When aqueous [Pd(C2H3N3)2(H2O)2]²⁺ (square planar, singlet, ligand bound by 2 ring N, protonated at ring N ×2; ligand, in any protonation state: 1,2,4-triazole) is calculated with ωB97M-V/SMD//B3LYP-D4 with no outer waters, the IAO-derived charge on the palladium atom is 0.98 e, the mean intrinsic atomic orbital charge per 1,2,4-triazole ligand is 0.34 e, the mean net charge per inner-sphere water molecule in the intrinsic atomic orbital basis is 0.17 e and the maximum hydrogen IAO charge is 0.450 e.